Simulation summary

In3La3Rh2 (P31m, no. 157), neutral interstitial indium, periodic cell with 24 atoms
functional: hybrid DFT (HSE06)
density of states within about 0.4 eV of the Fermi level: 0.533 states/eV per atom

MgLaZn2In (I-4m2), neutral La-on-In antisite, 25-atom cell
functional: r²SCAN+SOC
density of states within about 0.4 eV of the Fermi level: 0.487 states/eV per atom

OSc3Zr (Pm-3m, no. 221), neutral zirconium vacancy, periodic cell with 40 atoms
functional: DFT (r2SCAN)
density of states within about 0.4 eV of the Fermi level: 1.175 states/eV per atom

CoGe2Zr3 (Pnma, no. 62)
functional: hybrid DFT (HSE06)
density of states within about 0.4 eV of the Fermi level: 0.466 states/eV per atom

Ta6AlGe (Pm-3), neutral Ge-on-Ta antisite, 32-atom cell
functional: hybrid DFT (HSE06)
density of states within about 0.4 eV of the Fermi level: 0.677 states/eV per atom

Mo3V2 (R-3m, no. 166), neutral molybdenum vacancy (next to 2 Mo and 6 V), periodic cell with 35 atoms
functional: DFT (r2SCAN)
density of states within about 0.4 eV of the Fermi level: 0.743 states/eV per atom

Cd3Ga4PtSr2 (P-4m2, no. 115)
functional: MS1
density of states within about 0.4 eV of the Fermi level: 0.409 states/eV per atom

GaRh2V (P4/mmm, no. 123)
functional: AM05
density of states within about 0.4 eV of the Fermi level: 0.677 states/eV per atom

AlIrO4 (I41md, no. 109), neutral iridium vacancy, periodic cell with 48 atoms
functional: hybrid DFT (HSE06)
density of states within about 0.4 eV of the Fermi level: 0.234 states/eV per atom

SnGe11 (C222), Ga substituting for Sn, 1 in 4
functional: GFN1-xTB (tight binding)
density of states within about 0.4 eV of the Fermi level: 0.121 states/eV per atom

GaInTi2 (P4/mmm, no. 123), neutral indium vacancy, periodic cell with 32 atoms
functional: r²SCAN+D3(BJ)-ATM
density of states within about 0.4 eV of the Fermi level: 0.753 states/eV per atom

AlCo4Nb (F-43m, no. 216)
functional: DFT-PBEsol
density of states within about 0.4 eV of the Fermi level: 1.248 states/eV per atom
largest spin moment on one atom: 0.000 μB

AlCoRhZn (F-43m, no. 216), neutral zinc vacancy, periodic cell with 32 atoms
functional: hybrid DFT (HSE06)
density of states within about 0.4 eV of the Fermi level: 0.337 states/eV per atom

Al2NbO9Sr3 (P-3m1, no. 164), neutral strontium antisite on the aluminum site, periodic cell with 45 atoms
functional: DFT-PBEsol
density of states within about 0.4 eV of the Fermi level: 0.370 states/eV per atom

A15 Mo3Si, substitutional rhodium on the molybdenum site, on 1 of 24 sublattice sites
functional: DFT (r2SCAN)
density of states within about 0.4 eV of the Fermi level: 0.514 states/eV per atom

AuBa2NRh (P4/mmm, no. 123)
functional: DFT-PBEsol
density of states within about 0.4 eV of the Fermi level: 0.391 states/eV per atom
shear modulus (Hill average): 30.55 GPa
Young's modulus (Hill average): 79.80 GPa
elastic constant C11: 106.4 GPa
elastic constant C12: 28.75 GPa
elastic constant C13: 31.76 GPa

Ti5B3Si2 (C2/m)
functional: r²SCAN+D3(BJ)-ATM
density of states within about 0.4 eV of the Fermi level: 0.466 states/eV per atom

Ge2Hf3PZr3 (P-62m, no. 189)
functional: DFT-PBEsol
density of states within about 0.4 eV of the Fermi level: 0.395 states/eV per atom

V5W4 (P-3m1, no. 164), substitutional molybdenum on the tungsten site (next to 8 V), on 1 of 16 sublattice sites
functional: BEEF-vdW
density of states within about 0.4 eV of the Fermi level: 1.008 states/eV per atom

Al8CuMoTa (Cm, no. 8), neutral copper antisite on the aluminum site (next to 8 Al, 1 Mo and 3 Ta), periodic cell with 33 atoms
functional: r²SCAN+SOC
density of states within about 0.4 eV of the Fermi level: 0.259 states/eV per atom

Al6Cu2RuW (Amm2, no. 38)
functional: DFT-PBEsol
density of states within about 0.4 eV of the Fermi level: 0.469 states/eV per atom

AsMo6Sb (Pm-3, no. 200)
functional: DFT (LDA)
density of states within about 0.4 eV of the Fermi level: 0.676 states/eV per atom

B4Co6MnNi (Amm2, no. 38)
functional: mBEEF
density of states within about 0.4 eV of the Fermi level: 0.577 states/eV per atom
spin polarisation near the Fermi level: -35.19 %
largest spin moment on one atom: 3.234 μB

Zr5NbC5 (C2/m), Mo substituting for Zr (site 1 of 3), 1 in 15
functional: r²SCAN+D3(BJ)-ATM
density of states within about 0.4 eV of the Fermi level: 0.338 states/eV per atom

BaCu5P2Pd (P4/mmm, no. 123), substitutional oxygen on the phosphorus site, on 1 of 8 sublattice sites
functional: DFT (r2SCAN)
density of states within about 0.4 eV of the Fermi level: 0.361 states/eV per atom

K3Nb2O9Ti (P-3m1, no. 164)
functional: DFT (LDA)
density of states within about 0.4 eV of the Fermi level: 0.363 states/eV per atom

CuAl2-type FeSn2
functional: TASK
remark: not the ground state
density of states within about 0.4 eV of the Fermi level: 0.546 states/eV per atom
spin polarisation near the Fermi level: -35.26 %
largest spin moment on one atom: 2.849 μB
experimental value: ordered moment 1.64 μB (C16 (CuAl2 type), for Fe, 5 K)

HfCrAlC (P-6m2), Zn substituting for Al (next to 6 Al and 6 Cr), 1 in 8
functional: r²SCAN+rVV10
density of states within about 0.4 eV of the Fermi level: 0.386 states/eV per atom
spin polarisation near the Fermi level: 12.05 %
net spin moment of the cell: 14.87 μB
largest spin moment on one atom: 2.005 μB

IrSiTa (Pnma, no. 62), substitutional molybdenum on the tantalum site, on 1 of 8 sublattice sites
functional: DFT (LDA)
density of states within about 0.4 eV of the Fermi level: 0.382 states/eV per atom

Ir12Cu12Al23Ga (Cmm2)
functional: r²SCAN+D3(BJ)-ATM
density of states within about 0.4 eV of the Fermi level: 0.086 states/eV per atom

LuScNi2Ga4 (Amm2)
functional: DFT (r2SCAN)
density of states within about 0.4 eV of the Fermi level: 0.375 states/eV per atom
shear modulus (Hill average): 67.48 GPa
Young's modulus (Hill average): 169.3 GPa
energy of mixing from ScNiGa2 and LuNiGa2 in the Cmcm structure: 2.783 meV/atom
Poisson's ratio (Hill average): 0.255
longitudinal speed of sound in a polycrystal: 5.028 km/s

MoTa2Zn (P4/mmm, no. 123), substitutional gallium on the zinc site, on 1 of 8 sublattice sites
functional: DFT-PBEsol
density of states within about 0.4 eV of the Fermi level: 0.481 states/eV per atom